First-principles data

Q: What does transition-state theory on HSE06-D3(BJ)//r2SCAN+rVV10 with a CCSD(T) cluster correction give for the etch step (*N)2(*NH)Si(OH) + HF(g) + H2O(g) → (*N)2SiF(OH)···*NH2 + H2O(g) (HF adding across the Si-N back bond (to *NH), with H2O as the proton's relay) on β-Si3N4(0001) with surface group densities of 6.0 nm⁻² for NH2 and 6.0 nm⁻² for NH (lateral cell size: 1.50 nm²) (remark: r2SCAN+rVV10 missed its lab check on barriers; the products lie above the transition state)?
A: The log10 of the forward rate constant (s⁻¹) at 25 °C, starting from the adsorbed reactant is -11.0, the log10 of the forward rate constant (s⁻¹) at 250 °C, starting from the adsorbed reactant is -1.2 and the log10 of the forward rate constant (s⁻¹) at 600 °C, starting from the adsorbed reactant is 4.0.